r²SCAN predicts that Pb2Sb2O4BrCl (space group Amm2) (-1.6% uniaxial strain along [001]) has an energy relative to the unstrained structure of 0.658 meV/atom and a uniaxial stress σ (positive in tension) of -0.676 GPa.
r²SCAN predicts that Mg2V2O7 (space group P-1) (-1% biaxial strain in the (010) plane) has an energy relative to the unstrained structure of 1.373 meV/atom and a half-trace of the in-plane stress tensor (compression negative) of -1.833 GPa.
GGA-PBEsol predicts that GeSi3C3Sn (space group Cm) (+1% biaxial strain in the (010) plane) has an energy relative to the unstrained structure of 2.706 meV/atom and a half-trace of the in-plane stress tensor (compression negative) of 3.218 GPa.
MACE-MPA-0+D3(BJ) (machine-learned potential) gives barium carbonate (space group R3m) (+1% biaxial strain in the (0001) plane, other dimensions held) an energy relative to the unstrained structure of 1.482 meV/atom and a half-trace of the in-plane stress tensor (compression negative) of 1.486 GPa.
DFT-LDA predicts that chalcopyrite-type zinc germanium phosphide (+1% biaxial strain in the (110) plane, other dimensions held) has an energy relative to the unstrained structure of 2.585 meV/atom and a half-trace of the in-plane stress tensor (compression negative) of 2.102 GPa.
r²SCAN+SOC predicts that In2GaAlAs3P (space group Cm) (+1% biaxial strain in the (001) plane) has an energy relative to the unstrained structure of 1.845 meV/atom and a half-trace of the in-plane stress tensor (compression negative) of 1.180 GPa.
GGA-PBEsol predicts that Cs2CaI4 (space group I4/mmm) (+0.8% biaxial strain in the (001) plane) has an energy relative to the unstrained structure of 0.554 meV/atom and a half-trace of the in-plane stress tensor (compression negative) of 0.220 GPa.
r²SCAN+D3(BJ) predicts that Hg3ZnS2Te2 (space group Pmm2) (-2.4% biaxial strain in the (001) plane) has an energy relative to the unstrained structure of 4.963 meV/atom and a half-trace of the in-plane stress tensor (compression negative) of -1.194 GPa.